DFT results

YScIn2O6 [R3] by DFT-PBE -> ScInO3–YInO3 mixing energy (R3c endmembers as reference) 7.527 meV per atom